DFT results

| Compound | Symmetry | System | Method | Remark | Result |
|---|---|---|---|---|---|
| BeCdO<sub>2</sub> (beryllium cadmium oxide) | I-42d | (1 1 0) surface plane, 9.8-Å-thick slab | r2SCAN+rVV10 | doubtful: it includes the strain energy of another functional's geometry | surface energy σ 1.28 J m⁻² |
| intermetallic V<sub>2</sub>W(10-10) surface | P-3m1 | 3.7-Å-thick slab | v2-sregTM | - | E<sub>vac</sub> − E<sub>F</sub> 4.36 eV |
| Pd2PtF9 | P321 | - | PBEsol+DMFT | - | largest long-lived d-shell local moment in the paramagnetic state 0.925 μ_B; highest instantaneous on-site magnetic moment of the d electrons 1.417 μ_B; quasiparticle mass enhancement 3.726 |
| CuAsO<sub>4</sub> | C2/c | N dopant on an O site (N<sub>O</sub>) (site 2 of 2), doped with 6.25% nitrogen | TASK | - | total spin moment per cell 0.997 μ_B; max. atomic spin moment m<sub>s</sub> 0.794 μ_B |
| V2AgO6 | P-1 | (100) surface, 3.5 Å film | HISS | doubtful | net spin moment 0.11 Bohr magnetons per atom |
| CdHg<sub>2</sub>Te<sub>3</sub> (cadmium mercury telluride) | Cc | - | r²SCAN | - | E<sub>f</sub> -0.32 eV per atom |
| Pt<sub>8</sub>Sb (platinum antimonide) | I4/mmm | (1 1 0) surface plane, 11.9-Å-thick slab | GGA-PBEsol | - | DOS near E<sub>F</sub> (about ±0.2 eV) 1.134 states/eV per atom |
| intermetallic BaSrZn<sub>2</sub> | R3m | neutral native Zn interstitial (Zn<sub>i</sub>), 28 atoms/cell | HSEsol | - | DOS near E<sub>F</sub> (about ±0.4 eV) 0.790 states/eV per atom |
| intermetallic Ir<sub>5</sub>Co | P2/m | - | TPSS | - | computed bandgap 0.00 eV |
| intermetallic TiNb<sub>3</sub>MoNi | I4/mmm | - | GGA-PBEsol | - | E<sub>f</sub> -0.12 eV per atom |
| intermetallic MgYAgAu | I4/mmm | - | HSE | - | mean atomic volume 20.9 Å³/atom |
| Ba<sub>2</sub>Ir<sub>3</sub>O<sub>8</sub> (barium iridium oxide) | C2/m | F dopant on an O site (F<sub>O</sub>) (site 2 of 3), site fraction 1/16 | r2SCAN+D3(BJ)-ATM | doubtful: the average over energy may be far from the value at the Fermi level itself, and can even change the other way | DOS near E<sub>F</sub> (about ±0.4 eV) 0.387 states/eV per atom |